DFT results

Compound & Case & Functional & Remark & Stable charge state across the In0.5Ga0.5As band gap [e] \\
\hline
As vacancy near the pseudomorphic In0.5Al0.5As/In0.5Ga0.5As(001) interface & 8.1 Å from interface 2 on the In0.5Al0.5As side, at a site with 2 Al and 2 In nearest neighbours & DFT (r2SCAN) & one site in one model; shallow levels aren't counted & 1 \\
interstitial O near the interface of Al2O3 on cation-terminated In0.5Ga0.5As(001) & 0.7 Å into the In0.5Ga0.5As from interface 2, the lower cation-terminated (001) face of In0.5Ga0.5As against Al2O3, bonded to 1 Al + 1 Ga + 1 In at charge 0, bonded to 1 Al + 1 Ga at charge -2 & HISS & one site in one model; shallow levels aren't counted; the defect moves or rebonds away from this site & 0.00 \\